Task: estimate the r²SCAN+rVV10 result for the reaction Si-H* + SiH2(NEt2)2 → Si-NEt2* + SiH3(NEt2) (ligand's swap with surface hydrogen) on H:Si(100)-2×1 with both atoms of every dimer singly terminated (in-plane supercell area of 1.18 nm²).
Answer: change in the cell's outward dipole (after the step, with any gaseous product gone, from the surface before the step) 0.24 e Å